Ga3AlP4 (Amm2)
functional: HSE06@PBE
calculated maximum gap around the Fermi energy: 2.279 eV
calculated occupied-unoccupied gap: 2.279 eV

zincblende AlP, neutral Al vacancy, 54-atom simulation cell
functional: HSE
calculated maximum gap around the Fermi energy: 0.838 eV
calculated occupied-unoccupied gap: 0.354 eV
net spin magnetization integrated over the cell: 3 μB
maximum site-projected spin moment: 0.302 μB
experimental value: undoped AlP (cubic, F-43m): band gap 2.4 eV (298 K)

layered LiNbO2
functional: TPSS
calculated maximum gap around the Fermi energy: 1.677 eV
calculated occupied-unoccupied gap: 1.677 eV

GaAlN2 (P3m1), Zn substituting for Ga (site 1 of 2), 1 in 8
functional: GGA-PBE
calculated maximum gap around the Fermi energy: 2.369 eV
calculated occupied-unoccupied gap: 0.000 eV

Be5O4S (R3m), neutral Be vacancy (site 4 of 5), 40-atom cell
functional: DFT-LDA
calculated maximum gap around the Fermi energy: 1.506 eV
calculated occupied-unoccupied gap: 0.000 eV

Zn2SSe (R3m)
functional: PBE0@PBE
calculated maximum gap around the Fermi energy: 3.261 eV
calculated occupied-unoccupied gap: 3.261 eV

Ga2AlP3 (P3m1), neutral Al vacancy, 24-atom cell
functional: HSE
remark: doubtful: the moment doesn't fit the electron count, so bands are partly filled on this k-mesh
calculated maximum gap around the Fermi energy: 1.236 eV
calculated occupied-unoccupied gap: 0.000 eV
net spin magnetization integrated over the cell: 1.5 μB
maximum site-projected spin moment: 0.229 μB

MoSe2 (molybdenum selenide) (P63/mmc), (0001) biaxial strain, ε∥ = -2%
functional: HSE
calculated maximum gap around the Fermi energy: 1.308 eV
calculated occupied-unoccupied gap: 1.308 eV
experimental value: unstrained MoSe2 (2H, P63/mmc): band gap 1.1 eV (bulk, indirect)

Li2NbBiO6 (lithium niobium bismuth oxide) (R3), Ti replacing Bi, 1 of 4 replaced
functional: r²SCAN
calculated maximum gap around the Fermi energy: 2.203 eV
calculated occupied-unoccupied gap: 0.000 eV

K4HgP2 (R-3m), Rb substituting for K (10-fold site), 1 in 16
functional: DFT-LDA
calculated maximum gap around the Fermi energy: 1.026 eV
calculated occupied-unoccupied gap: 1.026 eV

Ga5AlP4As2 (P3m1)
functional: WC
calculated maximum gap around the Fermi energy: 0.901 eV
calculated occupied-unoccupied gap: 0.901 eV

beta-NaS (P63/mmc), Br replacing S, 1 of 16 replaced
functional: DFT-LDA
calculated maximum gap around the Fermi energy: 1.093 eV
calculated occupied-unoccupied gap: 0.000 eV

In2GaP3 (indium gallium phosphide) (Imm2)
functional: revPBE+D3(BJ)
calculated maximum gap around the Fermi energy: 1.025 eV
calculated occupied-unoccupied gap: 1.025 eV

HfSi3O8 (C2/m), N substituting for O (site 1 of 3), 12.5% N
functional: DFT-LDA
calculated maximum gap around the Fermi energy: 2.084 eV
calculated occupied-unoccupied gap: 0.251 eV

Rb3CuO2 (rubidium copper oxide) (P21/c), Cs replacing Rb (site 2 of 3), 1 of 12 replaced
functional: HSE
calculated maximum gap around the Fermi energy: 3.178 eV
calculated occupied-unoccupied gap: 3.178 eV

TiSiC2 (P3m1), Al replacing Si (site 1 of 2), 1 of 8 replaced
functional: LAK
remark: doubtful: the moment doesn't fit the electron count, so bands are partly filled on this k-mesh
calculated maximum gap around the Fermi energy: 1.118 eV
calculated occupied-unoccupied gap: 0.000 eV